A neutral nickel antisite on the arsenic site (Ni(As)) in tetragonal Ni4YAs2 [P4_2/mnm] (pure-element reservoirs, 28-atom supercell) was studied in SevenNet-l3i5 (machine-learned potential), where its formation enthalpy equals 1.53 eV. A neutral Nb vacancy (next to 12 Nb and 2 W) in Nb5W [Cmmm] (24-atom cell, Nb-rich) was studied in r2SCAN meta-GGA, where its formation enthalpy equals 3.49 eV.